Pd4CuSn (C2/m) by DFT-PBEsol → K_0 179 GPa
AgFRaS (P4/nmm, No. 129), mercury replacing silver, sublattice concentration 1/8 by HISS → theoretical widest DOS gap near the Fermi level E_F 1.174 eV, theoretical E_gap (HOMO-LUMO) 0.568 eV, M_tot per cell 1 μB, maximum spin magnetic moment on a single atom 0.254 μB
CoHf2N2(001) surface (I4/mmm, No. 139), 5.8 Å thick film by DFT-PBEsol (remark: doubtful) → D(E) averaged from about 0.2 eV below to about 0.2 eV above E_F 0.366 states/eV per atom, spin polarization near the Fermi level 29.47 %
Au3Pd12Sb (P4/mmm, No. 123), neutral gold-on-palladium antisite defect (site 5 of 5), periodic cell with 32 atoms by DFT-r2SCAN → average outward movement of the atoms coordinating the defect site 0.021 Å, largest atomic shift in the host crystal 0.096 Å
ordered CaPdAl2Si0.5Ge0.5 (Amm2, No. 38) by DFT-r2SCAN → polycrystalline shear wave velocity 3.441 km/s, Debye temperature (elastic) 428.5 K
P4N6O (Pnnm), (010) surface, 6.9 Å film by DFT-HSE06 → E_vac − E_CBM 3.74 eV
In2GaAlO6 (R-3) by GW (G0W0 from r2SCAN) → theoretical electronic band gap 3.79 eV
MgSc2O (R3m) by MACE-MPA-0 (machine-learned potential) → lowest zone-centre optic mode frequency (negative when imaginary) 86.33 cm-1
ordered ScSe0.75S0.25 (Cmmm, No. 65), neutral selenium monovacancy (site 1 of 2), 32-atom host supercell, chemical potentials taken from the elemental phases by DFT-r2SCAN → defect formation enthalpy ΔH_f 4.07 eV
TaSnS3Se (P3m1), neutral Se vacancy, 24-atom cell by HISS+SOC → D(E) averaged from about 0.4 eV below to about 0.4 eV above E_F 0.096 states/eV per atom
Rh2Sn3(11-20) surface (P63/mmc, No. 194), 8.3 Å thick film by r2SCAN+D3(BJ)-ATM → work function 4.52 eV
As3Ga4In2P3 (P1, No. 1), cadmium replacing indium (next to 2 As and 2 P), sublattice concentration 1/4 by PET-OMAD-S (machine-learned potential) → energy of substitution 0.66 eV